interstitial F at the Σ5 (210)[001] symmetric tilt grain boundary in CsCl-type RuAl, 0.84 solute atoms per nm² by r²SCAN => minimum F–Al separation 2.02 Å, minimum F–Ru separation 2.39 Å, solute-induced expansion normal to the boundary (relative to the clean boundary) 0.07 Å
Ag substituting for Sc at the Σ5 (210)[001] symmetric tilt grain boundary in L12 Al3Sc, one solute atom per 1.12 nm² by GGA-PBEsol (remark: not checked against measurements; the solute relaxes over 1 Å off that site) => E_seg,min (from a substitutional site in bulk Al3Sc, negative if bound) -0.97 eV
interstitial O atom at the 48.9° asymmetric Σ51 grain boundary (1 -4 0)/(-10 -2 7) of bcc Mo, rank 63 among 121 sites, lowest MLIP energy first, solute density 0.81 nm⁻² by r²SCAN (remark: not checked against measurements) => solute energy relative to that at its most favourable site in bulk Mo (negative values indicate a segregation tendency) -1.68 eV
bcc niobium metal, V_{Nb} by RPBE (remark: the same calculation in PBEsol missed its lab check) => trace of the relaxation volume tensor -8.1 Å^3, biaxial strain coefficient of the formation energy, (110) plane, tensile strain positive 43 meV/%, ∂E_form/∂ε for [100] uniaxial loading with free lateral relaxation, tensile strain positive 25 meV/%
gas-phase reaction Cu(hfac)(vtms) + H2 → CuH(vtms) + Hhfac, hfac: hexafluoroacetylacetonato, vtms: vinyltrimethylsilane by ωB97M-V (remark: not checked against measurements; the saddle lies below the separated products; oxidative addition wasn't searched) => ΔH‡ (298 K), one step, relative to separated reactants 119.7 kJ mol⁻¹, Gibbs free energy of activation at 298 K and 1 bar (one step, relative to separated reactants) 153 kJ mol⁻¹, Gibbs free energy of activation at 500 K and 1 bar (one step, relative to separated reactants) 177 kJ mol⁻¹, Gibbs free energy of activation at 700 K and 1 bar (one step, relative to separated reactants) 202 kJ mol⁻¹, ΔS_act at 298 K, 1 bar (one step, reactants at infinite separation) -112 J/(mol K)
4H-silicon carbide [P63mc], Ti_{i}, 4H polytype, charge +1, spin 3/2, about C3v symmetry, nucleus: Ti with 6 C at 2.12 to 2.34 Å and 6 Si at 2.22 to 2.47 Å, part of the defect and with the most spin by r2SCAN on HSE06 geometries (remark: transition-metal guests' couplings missed their lab check; the orbital term is left out, and may be large; in a test radical the isotropic part was over 25% off the all-electron value) => dipolar hyperfine constant T for ⁴⁷Ti (A∥ = a_iso + 2T) -0.25 MHz
LaF3 (0001), top La atom (originally bonded to 9 F) carrying 1 CH3 (the surface has 1 F fewer), cell area 1.33 nm² by r2SCAN+rVV10 => Bader atomic charge of La 2.34 e, combined Bader charge of the ligands -0.65 e, Δz(La), outward positive -0.01 Å, shortest bond distance from the La atom to the surface 2.38 Å, CN of La to the surface (remaining bonds, excluding ligands) 8
CHCH2OH on the (0001) surface of ruthenium by rev-vdW-DF2 => minimum adsorbate–surface C–Ru distance 2.07 Å, minimum adsorbate–surface H–Ru distance 1.99 Å, minimum adsorbate–surface O–Ru distance 2.33 Å, longest C-H bond length in the adsorbate 1.17 Å, C–C bond length in the adsorbate 1.52 Å, intramolecular C–O bond length of the adsorbed species 1.47 Å
GaAs (gallium(III) arsenide) [F-43m], (111) equi-biaxial tensile straining with free Poisson relaxation perpendicular to the plane by r²SCAN => minimum acoustic tensor eigenvalue ρv² under 16% biaxial strain 11.7 GPa
gaseous CoMe(CO)3, name: tricarbonyl(methyl)cobalt by PBE0-D3(BJ)//ωB97X-D3(BJ) (remark: not checked against measurements) => vertical detachment energy of the anion 2.24 eV
Rh2Si [Pnma], (110) surface plane, outer planes as cut: Rh/Rh/Si/Si at depths of 0.0/0.4/0.6/0.8 Å, axes: 5.5 × 3.9 × 7.4 Å by optB88-vdW//rev-vdW-DF2 (remark: not checked against measurements) => specific surface energy 2.2 J/m2
H2SO4-assisted hydrolysis of the Si–N bond in the silicon nitride cluster model Si(NHSiH3)2F-NHSiH3 in aqueous solution, 3 additional explicit water molecules, 1 M preassociated etchant, associative pathway by ωB97M-V/C-PCM//B3LYP-D4 (remark: this method missed its lab check) => free energy of the sixth transition state (Si-N bond breaking) relative to the isolated reactants at 25 °C 11.8 kJ mol⁻¹, Gibbs free energy of the product complex relative to the separated reactants at 25 °C -35.6 kJ mol⁻¹
diamond cubic silicon, (Cr_{i} + Al_{Si}) complex, charge 0, spin 5/2, about C3v symmetry, nucleus: Si with 4 Si at 2.36 Å, 4.53 Å from the atom with the most spin, mean of 3 alike by r2SCAN on HSE06 geometries => net unpaired spin inside the atomic Voronoi polyhedron 0.009 electrons
amorphous In-Ga-Zn oxide (In:Ga:Zn = 5:1:6), O atom (bonded to 2 In and 1 Zn at 1.91 to 2.09 Å), defect-free, quenched sample 2 by LAK on r2SCAN geometries (remark: such values missed their lab check; a learned potential made the glass) => electric quadrupole coupling constant C_Q of the O-17 nucleus 3.31 MHz
GeMe4 adsorbed on hydroxylated α-Al2O3(0001), with 15.3 bridging OH per nm², coverage 0.73 per nm², intact by ωB97M-V//r2SCAN+rVV10 (remark: not checked against measurements) => adsorbate binding energy Eb (more negative = stronger binding) -0.49 eV
loss of one Cl atom from adsorbed SiCl2N(CH3)2 to the surface, forming SiClN(CH3)2* and Cl*, on Si-terminated CoSi2(111) by r2SCAN+rVV10//rev-vdW-DF2 (remark: not checked against measurements) => energy of reaction with all species adsorbed separately 0.23 eV
HI adsorbed on CoAl(110) exposing both Al and Co atoms by rev-vdW-DF2 (remark: this method missed its lab check on binding energies) => harmonic Gibbs free energy of adsorption at 10 Pa and 200 °C 0.42 eV, harmonic Gibbs free energy of adsorption at 10 Pa and 300 °C 0.63 eV, harmonic Gibbs free energy of adsorption at 10 Pa and 400 °C 0.85 eV
zinc blende indium(III) antimonide, Ru_{i} by HSE (remark: the guest may have taken a host atom's site) => minimum Ru–Sb interatomic distance in charge state +1 2.61 Å, minimum Ru–In interatomic distance in charge state 0 2.60 Å
the gas-phase reaction Ti(NEtMe)4 + HF → TiF(NEtMe)3 + HNEtMe by transition-state theory on r2SCAN-D4//PBE0-D3(BJ) (remark: not checked against measurements; the reactants first form a complex; the barrier from the reactants' complex may be much higher) => lg(k′/s⁻¹) at 200 °C and 100 Pa coreactant partial pressure, pseudo-first-order 6.9, lg(k′/s⁻¹) at 300 °C and 100 Pa coreactant partial pressure, pseudo-first-order 6.0, lg(k′/s⁻¹) at 400 °C and 100 Pa coreactant partial pressure, pseudo-first-order 5.4
gaseous dimethoxydimethylsilane (SiMe2(OMe)2), O atom (bonded to C and Si; one of 2 alike), gas phase, single molecule by RPBE ΔSCF on r2SCAN+rVV10 geometries => O 1s binding energy (referenced to the vacuum level, calibrated to one measured line) 537.60 eV, O 1s core-level shift with respect to O bound to 2 H atoms in gaseous H2O -2.30 eV
CHCHCHCO on the (111) surface of rhodium by rev-vdW-DF2 => Bader charge on the adsorbate (net) -0.63 e, adsorption-induced work function shift Δφ for a surface area of 1.01 nm² per adsorbate -0.48 eV, harmonic ν_max of the adsorbate 3059 cm-1
dissociation of an isolated RuF2Cl molecule into RuF2 and Cl⁻ upon capture of a free electron by PBE0-D3(BJ)//ωB97X-D3(BJ) (remark: not checked against measurements) => Eth (thermochemical, 0 K) -1.00 eV
D022 niobium trialuminide [I4/mmm], r2SCAN-relaxed structure by r2SCAN+SOC => areal ballistic conductance for transport normal to the (001) plane 0.0919 ×10¹⁵ S/m², areal ballistic conductance for transport normal to the (100) plane 0.0845 ×10¹⁵ S/m², areal ballistic conductance for transport normal to the (110) plane 0.0824 ×10¹⁵ S/m², areal ballistic conductance for transport normal to the (101) plane 0.0902 ×10¹⁵ S/m², areal ballistic conductance for transport normal to the (111) plane 0.0868 ×10¹⁵ S/m²
TiAl3 (titanium trialuminide) [I4/mmm], Cl_{i} diffusion, highest-energy transition state of 3D migration, Cl with 3 Al and 2 Ti neighbors, host Al off-site by r²SCAN => vibrational quantum of Cl for the lower of two modes orthogonal to the reaction coordinate (rigid host) 30 meV, upper local-mode energy ħω_⊥ of chlorine transverse to the path (frozen host) 55 meV